Calculated properties

Compound; Space group; System; Method; Remark; Result
ZnCo2Y3; P4/mmm, tetragonal; -; DFT (LDA); -; "density of states N(E) averaged over approximately EF ± 0.2 eV 0.724 states/eV per atom; maximum site-projected spin moment 0.001 μ_B; DOS spin polarization near EF -1.00 %"
AlPt4Ti; Cmmm, orthorhombic; biaxial ε∥ = +1%, (001) plane; LAK; -; density of states N(E) averaged over approximately EF ± 0.2 eV 0.397 states/eV per atom
Ga3NAs2; Imm2, orthorhombic; -; optB88-vdW; -; density of states N(E) averaged over approximately EF ± 0.2 eV 0.037 states/eV per atom
FeCuBaYO5; P4mm, tetragonal; +2% axial strain in the [001] direction; DFT (LDA); not the ground state; "density of states N(E) averaged over approximately EF ± 0.2 eV 0.265 states/eV per atom; DOS spin polarization near EF -25.79 %; maximum site-projected spin moment 3.455 μ_B"
SnPd5Si; P4/mmm, tetragonal; -; HISS; -; density of states N(E) averaged over approximately EF ± 0.2 eV 0.121 states/eV per atom
RuWNbC3; Amm2, orthorhombic; -; DFT (LDA); -; density of states N(E) averaged over approximately EF ± 0.2 eV 0.300 states/eV per atom
Mg5PdAl; P4/mmm; -; revTPSS; -; density of states N(E) averaged over approximately EF ± 0.2 eV 0.332 states/eV per atom
VO; P4/nmm; -; HSEsol; -; "density of states N(E) averaged over approximately EF ± 0.2 eV 0.465 states/eV per atom; Fermi-surface average of vF 5.217 10⁵ m/s"